[r2SCAN+rVV10] RuAu3P3 (Pmn21): ΔEf = -0.16 eV per atom